First-principles data

InGaAl2P4 [Cm, #8], -1.5% biaxial strain in the (001) plane by GFN1-xTB (tight binding) => energy relative to the unstrained cell 3.763 meV/atom, mean in-plane stress, positive in tension -1.797 GPa
Ta$_3$V$_3$B$_8$ (tantalum vanadium boride) [Cm], -3.6% (001) biaxial strain, out-of-plane dimension fixed by MACE-MPA-0 (machine-learned potential) => energy relative to the unstrained cell 68.95 meV/atom, mean in-plane stress, positive in tension -34.86 GPa